First-principles data

According to HSE06, the (110) surface of Ca2Sb2O2Se3 (C2/m) (ending in Se over SbO, from the bulk band edges) has an electron affinity χ of 3.74 eV. According to HSE06, a PbZr₃O₈(114) slab (I4̄2m, no. 121) (terminated by half a layer of O over 2 O (out of 3 O) and PbZr, from the bulk band edges) has an electron affinity χ of 4.93 eV. According to HSE06, the (100) surface of malayaite (CaSnSiO₅) (terminated by O over O and CaSnSiO, from the bulk band edges) has an electron affinity χ of 2.63 eV. At the r2SCAN level, an Ag₂MgF₈(010) slab (P2₁/c, no. 14) (terminated by F over half a layer of F, AgF, half a layer of F and Mg, from the bulk band edges) shows an electron affinity χ of 7.93 eV. At the r2SCAN level, the (100) surface of Co₃S₄ (tricobalt tetrasulfide) (Fd3̄m, no. 227) (terminated by half a layer of Co over 2 S, from the bulk band edges) shows an electron affinity χ of 5.29 eV. According to r2SCAN+U, the (001) surface of SrCaCrF7 (Pnma) (ending in Ca over 2 F, from the bulk band edges) has an electron affinity χ of 1.14 eV. At the r2SCAN+U level, the (10-11) surface of PbNiF6 (R-3) (ending in half a plane of Ni over F, from the bulk band edges) shows an electron affinity χ of 7.77 eV. At the r2SCAN+rVV10 level, an AgInAl₄Se₈(001) slab (C2, no. 5) (terminated by AgAlSe₂ over AlSe, from the bulk band edges) shows an electron affinity χ of 5.52 eV. According to HSE06, the (01-1) surface of Ag3Cu3P2S8 (P1) (ending in Ag over S, from the bulk band edges) has an electron affinity χ of 3.55 eV. According to HSE06, a TeSe₂(101̄10) slab (R3̄m, no. 166) (terminated by Se over Se, Te and Se, from the bulk band edges) has an electron affinity χ of 5.15 eV. According to r2SCAN, a Rb₄Mg₃H₁₀(110) slab (Cmce, no. 64) (terminated by H over Mg, from the bulk band edges) has an electron affinity χ of 0.57 eV. At the r2SCAN+rVV10 level, a CsNdTe₂(101̄4) slab (R3̄m, no. 166) (terminated by Te over CsNd, from the bulk band edges) (remark: 4f levels left out) shows an electron affinity χ of 3.03 eV. At the HSE06 level, the (101̄0) surface of lead chlorapatite (Pb₅(PO₄)₃Cl) (terminated by Pb over 2 O, from the bulk band edges) shows an electron affinity χ of 1.95 eV. According to r2SCAN, a double perovskite Sr₂InNbO₆(010) slab (P2₁/c, no. 14) (terminated by O over O, from the bulk band edges) has an electron affinity χ of 2.75 eV. According to r2SCAN, a Sr₂InTaO₆(111̄) slab (C2/m, no. 12) (terminated by O over InTaO₂, from the bulk band edges) has an electron affinity χ of 1.53 eV. At the HSE06 level, a Mg₄(CN₂)N₂(001) slab (Pnma, no. 62) (terminated by Mg over N, from the bulk band edges) shows an electron affinity χ of 0.65 eV. At the r2SCAN level, a defect-spinel aluminium sulfide(110) slab (terminated by half a layer of Al₃S₆ over Al, from the bulk band edges) shows an electron affinity χ of 4.43 eV. According to r2SCAN+rVV10, an antiperovskite Sr₃BiN(210) slab (terminated by half a layer of SrBi over Sr₂N, from the bulk band edges) has an electron affinity χ of 2.18 eV. According to r2SCAN+rVV10, the (100) surface of Bi3PS3 (P21/m) (ending in S over Bi, from the bulk band edges) has an electron affinity χ of 4.59 eV. At the r2SCAN+U+rVV10 level, a CsNiI₃(101̄1) slab (P6₃/mmc, no. 194) (terminated by half a layer of I over Ni, from the bulk band edges) shows an electron affinity χ of 4.71 eV. According to HSE06, a CaP₇(102̄) slab (P2₁/c, no. 14) (terminated by CaP over 2 P, from the bulk band edges) has an electron affinity χ of 3.12 eV. At the r2SCAN level, the (101̄4) surface of K₄Ru(NO₂)₆ (potassium hexanitroruthenate(II)) (R3̄, no. 148) (terminated by O over O, K (out of KN), N (out of KN), O and K, from the bulk band edges) shows an electron affinity χ of 3.06 eV. According to r2SCAN, a Bi₂TiO₅(110) slab (Cmc2₁, no. 36) (terminated by Bi over O, from the bulk band edges) has an electron affinity χ of 2.63 eV. At the r2SCAN+rVV10 level, a SnSiS₃(010) slab (P2₁/c, no. 14) (terminated by Sn over S and S, from the bulk band edges) shows an electron affinity χ of 3.04 eV. According to HSE06, a SrAg₂S₂(0001) slab (P3̄m1, no. 164) (terminated by Ag over S, from the bulk band edges) has an electron affinity χ of 3.54 eV. According to HSE06, a Cu₂HgSiSe₃S(111̄) slab (Cm, no. 8) (terminated by half a layer of Hg over S, from the bulk band edges) has an electron affinity χ of 4.33 eV. At the HSE06 level, a SrZn(CO₃)₂(101̄4) slab (R3̄, no. 148) (terminated by O over O and C, from the bulk band edges) shows an electron affinity χ of 1.27 eV. According to HSE06, a Ba₂GeSe₂S₂(001) slab (P2₁/m, no. 11) (terminated by Ba over S, from the bulk band edges) has an electron affinity χ of 2.01 eV. At the HSE06 level, an ordered PbZr₀.₇₅Ti₀.₂₅O₃(100) slab (I4mm, no. 107) (terminated by half a layer of Pb₄O₄ over Zr₃TiO₈, from the bulk band edges) shows an electron affinity χ of 2.75 eV. At the HSE06 level, the (0001) surface of SiP (silicon phosphide) (R3̄m, no. 166) (terminated by P over Si, from the bulk band edges) shows an electron affinity χ of 4.17 eV. At the HSE06 level, a Tl₅Te₂Cl(101) slab (I4/mcm, no. 140) (terminated by half a layer of Tl over Te, Tl, Cl, Tl, Te and 3 Tl, from the bulk band edges) shows an electron affinity χ of 3.57 eV. According to r2SCAN, the (110) surface of AgSnO(PO₄) (C2/c, no. 15) (terminated by Ag over O and OP, from the bulk band edges) has an electron affinity χ of 4.07 eV.